amorphous Ti49Hf28Ta23 oxide by r²SCAN+rVV10 (remark: a learned potential made the glass; this method failed its lab check; its conductivities tend to be low) → vibrational thermal conductivity at 600 K in the Allen–Feldman model 1.04 W/(m K)
amorphous Sn74In15Zn11 oxide by r²SCAN+rVV10 (remark: a learned potential made the glass; this method failed its lab check; its conductivities tend to be low) → vibrational thermal conductivity at 100 K in the Allen–Feldman model 0.438 W/(m K), vibrational thermal conductivity at 150 K in the Allen–Feldman model 0.586 W/(m K), vibrational thermal conductivity at 200 K in the Allen–Feldman model 0.690 W/(m K), vibrational thermal conductivity at 250 K in the Allen–Feldman model 0.763 W/(m K), vibrational thermal conductivity at 400 K in the Allen–Feldman model 0.878 W/(m K), vibrational thermal conductivity at 500 K in the Allen–Feldman model 0.913 W/(m K)
Hf16.7Ti7.8Zr5.4Sc4.1O66 glass by r²SCAN+rVV10 (remark: a learned potential made the glass; this method failed its lab check; its conductivities tend to be low) → vibrational thermal conductivity at 100 K in the Allen–Feldman model 0.410 W/(m K), vibrational thermal conductivity at 150 K in the Allen–Feldman model 0.589 W/(m K), vibrational thermal conductivity at 200 K in the Allen–Feldman model 0.725 W/(m K), vibrational thermal conductivity at 250 K in the Allen–Feldman model 0.824 W/(m K), vibrational thermal conductivity at 400 K in the Allen–Feldman model 0.985 W/(m K), vibrational thermal conductivity at 500 K in the Allen–Feldman model 1.04 W/(m K)
Si27Sr9.5O63.5 glass by r²SCAN+rVV10 (remark: a learned potential made the glass; this method failed its lab check; its conductivities tend to be low) → vibrational thermal conductivity at 600 K in the Allen–Feldman model 0.822 W/(m K)
Si25Al10.9Ca4.4O37.6N22.1 glass by r²SCAN+rVV10 (remark: a learned potential made the glass; this method failed its lab check; its conductivities tend to be low) → vibrational thermal conductivity at 100 K in the Allen–Feldman model 0.466 W/(m K), vibrational thermal conductivity at 150 K in the Allen–Feldman model 0.707 W/(m K), vibrational thermal conductivity at 200 K in the Allen–Feldman model 0.884 W/(m K), vibrational thermal conductivity at 250 K in the Allen–Feldman model 1.01 W/(m K), vibrational thermal conductivity at 400 K in the Allen–Feldman model 1.24 W/(m K), vibrational thermal conductivity at 500 K in the Allen–Feldman model 1.32 W/(m K)
Ta16Hf14.7O69.3 glass by r²SCAN+rVV10 (remark: a learned potential made the glass; this method failed its lab check; its conductivities tend to be low) → vibrational thermal conductivity at 100 K in the Allen–Feldman model 0.378 W/(m K), vibrational thermal conductivity at 150 K in the Allen–Feldman model 0.513 W/(m K), vibrational thermal conductivity at 200 K in the Allen–Feldman model 0.615 W/(m K), vibrational thermal conductivity at 250 K in the Allen–Feldman model 0.692 W/(m K), vibrational thermal conductivity at 400 K in the Allen–Feldman model 0.824 W/(m K), vibrational thermal conductivity at 500 K in the Allen–Feldman model 0.867 W/(m K)
amorphous Si54Al23La18B5 oxide by r²SCAN+rVV10 (remark: a learned potential made the glass; this method failed its lab check; its conductivities tend to be low) → vibrational thermal conductivity at 600 K in the Allen–Feldman model 0.897 W/(m K)
amorphous Ag5Se70Te25 by r²SCAN+rVV10 (remark: a learned potential made the glass; this method failed its lab check; its conductivities tend to be low) → vibrational thermal conductivity at 100 K in the Allen–Feldman model 0.132 W/(m K), vibrational thermal conductivity at 150 K in the Allen–Feldman model 0.137 W/(m K), vibrational thermal conductivity at 200 K in the Allen–Feldman model 0.138 W/(m K), vibrational thermal conductivity at 250 K in the Allen–Feldman model 0.139 W/(m K), vibrational thermal conductivity at 400 K in the Allen–Feldman model 0.140 W/(m K), vibrational thermal conductivity at 500 K in the Allen–Feldman model 0.140 W/(m K)
amorphous As8Se87S5 by r²SCAN+rVV10 (remark: a learned potential made the glass; this method failed its lab check; its conductivities tend to be low) → vibrational thermal conductivity at 100 K in the Allen–Feldman model 0.125 W/(m K), vibrational thermal conductivity at 150 K in the Allen–Feldman model 0.131 W/(m K), vibrational thermal conductivity at 200 K in the Allen–Feldman model 0.133 W/(m K), vibrational thermal conductivity at 250 K in the Allen–Feldman model 0.134 W/(m K), vibrational thermal conductivity at 400 K in the Allen–Feldman model 0.136 W/(m K), vibrational thermal conductivity at 500 K in the Allen–Feldman model 0.136 W/(m K)
Zn21Sn19.4O59.7 glass by r²SCAN+rVV10 (remark: a learned potential made the glass; this method failed its lab check; its conductivities tend to be low) → vibrational thermal conductivity at 600 K in the Allen–Feldman model 0.927 W/(m K)
germanium-tellurium-sulfur glass (19 at.% Ge, 43 at.% Te and 38 at.% S) by r²SCAN+rVV10 (remark: a learned potential made the glass; the alloy has partly unmixed; this method failed its lab check; its conductivities tend to be low) → vibrational thermal conductivity at 600 K in the Allen–Feldman model 0.149 W/(m K)
Al26.4Si9.4Zr1.9O62.3 glass by r²SCAN+rVV10 (remark: a learned potential made the glass; this method failed its lab check; its conductivities tend to be low) → vibrational thermal conductivity at 100 K in the Allen–Feldman model 0.491 W/(m K), vibrational thermal conductivity at 150 K in the Allen–Feldman model 0.750 W/(m K), vibrational thermal conductivity at 200 K in the Allen–Feldman model 0.946 W/(m K), vibrational thermal conductivity at 250 K in the Allen–Feldman model 1.09 W/(m K), vibrational thermal conductivity at 400 K in the Allen–Feldman model 1.33 W/(m K), vibrational thermal conductivity at 500 K in the Allen–Feldman model 1.41 W/(m K)
Hf27.7Si5.7O66.7 glass by r²SCAN+rVV10 (remark: a learned potential made the glass; this method failed its lab check; its conductivities tend to be low) → vibrational thermal conductivity at 100 K in the Allen–Feldman model 0.387 W/(m K), vibrational thermal conductivity at 150 K in the Allen–Feldman model 0.531 W/(m K), vibrational thermal conductivity at 200 K in the Allen–Feldman model 0.640 W/(m K), vibrational thermal conductivity at 250 K in the Allen–Feldman model 0.720 W/(m K), vibrational thermal conductivity at 400 K in the Allen–Feldman model 0.852 W/(m K), vibrational thermal conductivity at 500 K in the Allen–Feldman model 0.894 W/(m K)
amorphous Ge32Se28Te21S19 by r²SCAN+rVV10 (remark: a learned potential made the glass; this method failed its lab check; its conductivities tend to be low) → vibrational thermal conductivity at 600 K in the Allen–Feldman model 0.141 W/(m K)
germanium-antimony-tellurium-sulfur glass (24 at.% Ge, 36 at.% Sb, 26 at.% Te and 14 at.% S) by r²SCAN+rVV10 (remark: a learned potential made the glass; this method failed its lab check; its conductivities tend to be low) → vibrational thermal conductivity at 600 K in the Allen–Feldman model 0.160 W/(m K)
In18.9Sn11Al7.9O62.2 glass by r²SCAN+rVV10 (remark: a learned potential made the glass; this method failed its lab check; its conductivities tend to be low) → vibrational thermal conductivity at 100 K in the Allen–Feldman model 0.421 W/(m K), vibrational thermal conductivity at 150 K in the Allen–Feldman model 0.566 W/(m K), vibrational thermal conductivity at 200 K in the Allen–Feldman model 0.669 W/(m K), vibrational thermal conductivity at 250 K in the Allen–Feldman model 0.743 W/(m K), vibrational thermal conductivity at 400 K in the Allen–Feldman model 0.859 W/(m K), vibrational thermal conductivity at 500 K in the Allen–Feldman model 0.895 W/(m K)
In23.8Zn20.3O55.9 glass by r²SCAN+rVV10 (remark: a learned potential made the glass; this method failed its lab check; its conductivities tend to be low) → vibrational thermal conductivity at 600 K in the Allen–Feldman model 0.896 W/(m K)
Al10.8Ta9Hf8La7O65.2 glass by r²SCAN+rVV10 (remark: a learned potential made the glass; this method failed its lab check; its conductivities tend to be low) → vibrational thermal conductivity at 100 K in the Allen–Feldman model 0.365 W/(m K), vibrational thermal conductivity at 150 K in the Allen–Feldman model 0.504 W/(m K), vibrational thermal conductivity at 200 K in the Allen–Feldman model 0.609 W/(m K), vibrational thermal conductivity at 250 K in the Allen–Feldman model 0.687 W/(m K), vibrational thermal conductivity at 400 K in the Allen–Feldman model 0.818 W/(m K), vibrational thermal conductivity at 500 K in the Allen–Feldman model 0.860 W/(m K)
amorphous Sb32Se63S5 by r²SCAN+rVV10 (remark: a learned potential made the glass; this method failed its lab check; its conductivities tend to be low) → vibrational thermal conductivity at 600 K in the Allen–Feldman model 0.169 W/(m K)
amorphous Al40Hf38La22 oxide by r²SCAN+rVV10 (remark: a learned potential made the glass; this method failed its lab check; its conductivities tend to be low) → vibrational thermal conductivity at 100 K in the Allen–Feldman model 0.368 W/(m K), vibrational thermal conductivity at 150 K in the Allen–Feldman model 0.526 W/(m K), vibrational thermal conductivity at 200 K in the Allen–Feldman model 0.647 W/(m K), vibrational thermal conductivity at 250 K in the Allen–Feldman model 0.736 W/(m K), vibrational thermal conductivity at 400 K in the Allen–Feldman model 0.883 W/(m K), vibrational thermal conductivity at 500 K in the Allen–Feldman model 0.930 W/(m K)
germanium-arsenic-tellurium glass (6 at.% Ge, 39 at.% As and 55 at.% Te) by r²SCAN+rVV10 (remark: a learned potential made the glass; this method failed its lab check; its conductivities tend to be low) → vibrational thermal conductivity at 600 K in the Allen–Feldman model 0.131 W/(m K)
Ta21.7Nb6.9O71.4 glass by r²SCAN+rVV10 (remark: a learned potential made the glass; this method failed its lab check; its conductivities tend to be low) → vibrational thermal conductivity at 100 K in the Allen–Feldman model 0.369 W/(m K), vibrational thermal conductivity at 150 K in the Allen–Feldman model 0.495 W/(m K), vibrational thermal conductivity at 200 K in the Allen–Feldman model 0.582 W/(m K), vibrational thermal conductivity at 250 K in the Allen–Feldman model 0.645 W/(m K), vibrational thermal conductivity at 400 K in the Allen–Feldman model 0.752 W/(m K), vibrational thermal conductivity at 500 K in the Allen–Feldman model 0.788 W/(m K)
Sn13.3In12.9Zr6.3Zn4.4O63 glass by r²SCAN+rVV10 (remark: a learned potential made the glass; this method failed its lab check; its conductivities tend to be low) → vibrational thermal conductivity at 600 K in the Allen–Feldman model 0.953 W/(m K)
Ga22.2Sn14.8O63 glass by r²SCAN+rVV10 (remark: a learned potential made the glass; this method failed its lab check; its conductivities tend to be low) → vibrational thermal conductivity at 600 K in the Allen–Feldman model 0.976 W/(m K)